Calculated properties

Crystal	Theory	Remark	Result
Zn0.5Cd0.5Se/Hg0.375Zn0.1875Cd0.3125Mg0.125Se on InP(001)	HSE06 with spin–orbit coupling	-	conduction band discontinuity ΔE_c (positive if higher in Hg0.375Zn0.1875Cd0.3125Mg0.125Se) -0.537 eV; valence band discontinuity ΔE_v (positive if higher in Zn0.5Cd0.5Se) -0.231 eV; computed E_g(Zn0.5Cd0.5Se) 1.75 eV; computed E_g(Hg0.375Zn0.1875Cd0.3125Mg0.125Se) 0.983 eV
wurtzite zinc monoselenide	an estimate of the branch point (r²SCAN)	-	branch-point energy E_BP above the valence-band edge 1.20 eV
cubic ScPt3 (110)/α-CaF2 (110) interface	r²SCAN+rVV10	-	shortest nearest-neighbour distance across the interface 2.30 Å; dipole-induced potential shift at the interface 1.56 eV
3C-Ag (110)/cubic Ag2O (110) interface	r²SCAN+rVV10	this method failed a lab check: work of separation	work of interfacial separation 1.76 J m-2
tetragonal CdAs2 (110)/tetragonal BaTiO3 (210) interface	r²SCAN+rVV10	-	work of interfacial separation 0.983 J m-2; shortest nearest-neighbour distance across the interface 2.08 Å; dipole-induced potential shift at the interface 1.83 eV
tetragonal Mn2Au (001)/cubic GaN (100) contact	r²SCAN+rVV10 with HSE06 band edges	this method failed a lab check: a barrier's change between two metals on one substrate	Schottky barrier Φ_n 0.611 eV; Schottky barrier Φ_p 2.39 eV
I4/mcm CoSn2(101) on R-3c LaAlO3(11-20), fit 3	r²SCAN+rVV10	-	shortest nearest-neighbour distance across the interface 1.98 Å; dipole-induced potential shift at the interface 0.466 eV
trigonal La2O2Se (01-11)/tetragonal CuInS2 (101) interface	r²SCAN+rVV10 with HSE06 band edges	-	valence band discontinuity ΔE_v (positive if higher in La2O2Se) -0.219 eV; conduction band discontinuity ΔE_c (positive if higher in La2O2Se) 1.85 eV